{"compound": "SiP2O7", "space_group": "P6_3/m", "method": "r2SCAN meta-GGA", "bulk modulus [GPa]": 95}